First-principles data

formula; system; theory; remark; result
O vacancy decorated with NH near the interface of amorphous La₂O₃ on amorphous SiO₂; 1.8 Å into the a-La₂O₃ from interface 1; HISS; "one site in one model; a nearby site is lower; a lower state of another sort isn't counted; not checked against measurements"; binding energy (positive if bound) relative to a free NH radical, charge +1 before and after 3.54 eV
an O vacancy with added NH near the interface of amorphous HfO2 on amorphous SiO2; 5.5 Å into the amorphous SiO2 from interface 1; DFT (r2SCAN); "one site in one model; not checked against measurements"; "binding energy (positive if bound) relative to a free NH radical, charge +1 before and after 4.80 eV; binding energy (positive if bound) relative to a free NH radical, charge 0 before and after 4.78 eV; NH binding energy Eb (free-radical reference, EF at the a-HfO₂ VBM, positive = bound) 3.66 eV; Eb(NH) (free-radical reference, EF at mid-gap of a-HfO₂, positive if bound) 4.78 eV; binding energy with respect to the gas-phase NH radical (positive when bound) for EF at the conduction band edge of amorphous HfO₂ 4.78 eV"
V_O with NH added near the interface between amorphous Al₂O₃ and β-Ga₂O₃(-201); 1.1 Å into the a-Al₂O₃ from interface 1; HISS; "one site in one model; a lower structure may be missing; not checked against measurements"; binding energy (positive if bound) relative to a free NH radical (Fermi level at mid-gap of β-Ga2O3) 4.04 eV